[HSE06 with independent particles] NbVO5 (Pnma, orthorhombic), wavelength: 350: ion-clamped IPA dielectric constant computed on HSE06 bands = 4.18, Abbe number from the HSE06 band structure = 15.0